DFT results

TASK on r2SCAN geometries gives C-doped Si3Ge (P-4m2, 2.08% of Ge sites substituted, 2.5×10²⁰ cm⁻³) (long-range-ordered alloy, regularly spaced neutral dopants, constrained to the pristine r2SCAN cell, no SO coupling) (remark: not checked against measurements) a number of free carriers per dopant in the host's bands of 0.00.

LAK on r2SCAN geometries gives Ge (Fd-3m) with Si on 1.85% of the Ge sites (8.1×10²⁰ cm⁻³) (periodic array of neutral dopants, at the undoped r2SCAN lattice, no spin-orbit coupling, conduction band edge taken at L) (remark: not checked against measurements) a number of free carriers per dopant in the host's bands of 0.00.

TASK on r2SCAN geometries gives β-Ga2O3:W (C2/m) with [W] = 3.2×10²¹ cm⁻³ (8.33% of the Ga sites) (dopants: neutral and periodic, site neighbors: 6 O, lattice: undoped r2SCAN, site symmetry: m, SOC: off) (remark: not checked against measurements; one dopant per cell can't show mixed charge states) a number of free carriers per dopant in the host's bands of 0.00.

TASK on r2SCAN geometries gives heavily cerium-doped SnO2 (P42/mnm) with 3.12% tin-site substitution (8.6×10²⁰ cm⁻³) (regularly spaced neutral dopants, constrained to the pristine r2SCAN cell, no SO coupling) (remark: not checked against measurements) a number of free carriers per dopant in the host's bands of 0.00.

LAK on r2SCAN geometries gives Ge-doped 4H-SiC (P6₃mc, 1.0×10²¹ cm⁻³, 2.08% of Si sites substituted) (dopants: neutral and periodic, site: hexagonal, neighbors: 4 C, lattice: undoped r2SCAN, site symmetry: 3m, SOC: off) (remark: not checked against measurements; another form is close in energy, and other methods may prefer it) a number of free carriers per dopant in the host's bands of 0.00.

LAK on r2SCAN geometries predicts that GaN (space group P63mc) with 2.08% Ge occupancy of the N sites (9.2×10²⁰ Ge atoms per cm³) (regularly spaced neutral dopants, constrained to the pristine r2SCAN cell, no SO coupling) (remark: not checked against measurements; one dopant per cell can't show mixed charge states) has a number of free carriers per dopant in the host's bands of 0.00.

TASK on r2SCAN geometries predicts that Sc-doped InAs (F-43m, 6.25% of In sites substituted, 1.1×10²¹ cm⁻³) (neutral dopants in a periodic supercell, lattice constants fixed at the undoped r2SCAN+rVV10 values, without SOC) (remark: not checked against measurements) has a number of free carriers per dopant in the host's bands of 0.00.

HSE06 on r2SCAN geometries predicts that Si (Fd-3m) with Ge on 3.12% of the Si sites (1.5×10²¹ cm⁻³) (periodic array of neutral dopants, at the undoped r2SCAN lattice, no spin-orbit coupling) (remark: not checked against measurements) has a number of free carriers per dopant in the host's bands of 0.00, a theoretical band gap of the undoped host of 1.142 eV and a theoretical gap between the doped cell's filled and empty bands (at the sampled k-points) of 1.130 eV.

TASK on r2SCAN geometries predicts that GaN:Si (P63mc, [Si] = 2.7×10²¹ cm⁻³, 6.25% of N sites) (regularly spaced neutral dopants, constrained to the pristine r2SCAN cell, no SO coupling) (remark: not checked against measurements; one dopant per cell can't show mixed charge states) has a number of free carriers per dopant in the host's bands of 0.00.

TASK on r2SCAN geometries gives the P-4m2 phase of Si3Ge in which nitrogen substitutes for 12.5% of the germanium atoms (1.5×10²¹ dopants per cm³) (ordered alloy, periodic array of neutral dopants, at the undoped r2SCAN lattice, site symmetry m, no spin-orbit coupling) (remark: not checked against measurements; another form is close in energy, and other methods may prefer it; one dopant per cell can't show mixed charge states) a number of free carriers per dopant in the host's bands of 0.00.

LAK on r2SCAN geometries gives InGaZnO4 (R3m) with Al on 11.1% of the Ga sites (1.4×10²¹ cm⁻³) (crystal with Ga and Zn in separate layers, periodic array of neutral dopants, at the undoped r2SCAN lattice, no spin-orbit coupling) (remark: not checked against measurements) a number of free carriers per dopant in the host's bands of 0.00.

TASK on r2SCAN geometries predicts that β-Ga2O3 (C2/m) with Sb on 2.5% of the Ga sites (9.5×10²⁰ cm⁻³) (periodic array of neutral dopants, site beside 6 O, at the undoped r2SCAN lattice, site symmetry m, no spin-orbit coupling) (remark: not checked against measurements; one dopant per cell can't show mixed charge states) has a number of free carriers per dopant in the host's bands of 0.00.